DFT (PBEsol) predicts that AgHg$_{2}$AlS$_{4}$ in Ama2 has a computed band-gap energy of 0.26 eV.

DFT (PBEsol) gives zinc on the gallium site (site 4 of 6) in Ga$_{6}$N$_{3}$P$_{2}$As in Pm (1 of 12 replaced) an average DOS within approximately ±0.4 eV of the Fermi level of 0.076 states/eV per atom.

r2SCAN meta-GGA predicts that cadmium on the zinc site (next to 4 Mg and 8 Pt) in MgPt$_{4}$Zn$_{3}$ in I4/mmm (1 of 15 replaced) has an average DOS within approximately ±0.4 eV of the Fermi level of 0.222 states/eV per atom.

BLYP gives Ag substituting for Ni in ZrIr2Ni in P4/mmm (1 in 8) an average DOS within approximately ±0.4 eV of the Fermi level of 0.799 states/eV per atom.

DFT (PBEsol) gives the (110) LiNbOsSn surface in F-43m (film 8.9 angstroms in thickness) a surface energy σ of 2.15 J m-2.

r2SCAN meta-GGA gives the (101) surface of SrGaAlSe4 in P4/nbm (12.0 Å film) a surface energy σ of 0.61 J m-2.

HSE06 hybrid DFT gives zinc on the germanium site in BaMgAgGe$_{2}$ in I-4m2 (1 of 18 replaced) an average DOS within approximately ±0.4 eV of the Fermi level of 0.235 states/eV per atom.

r2SCAN meta-GGA predicts that silver on the niobium site in β-Nb$_{2}$C (1 of 18 replaced) has an a-axis length of 5.427 Å, a lattice constant c of 4.956 Å, a ⟨d$_{NN}$⟩ (dopant site, 3-fold coordination) of 2.305 Å and a volume change per atom of 0.135 %.

MGGAC gives the (11-20) SrSn$_{2}$As$_{2}$ surface in R-3m (film 8.4 angstroms in thickness) a CBM depth below vacuum of 3.57 eV.

HSE06 hybrid DFT gives the (100) surface of BiMnO3 in Pnma (11.2 Å film) (remark: doubtful: it includes the strain energy of another functional's geometry) a surface energy σ of 0.18 J m-2.

DFT (PBEsol) gives indium on the gallium site (2-fold site) in SrNi$_{2}$Ga$_{9}$ in P6/mmm (1 of 18 replaced) (remark: doubtful: the cell's symmetry or starting geometry may have kept it from a lower structure) a substitutional energy of 0.71 eV.

SevenNet-0 (machine-learned potential) gives NpFe$_{2}$Si$_{2}$ in I4/mmm a formation energy per atom of -0.35 eV/atom.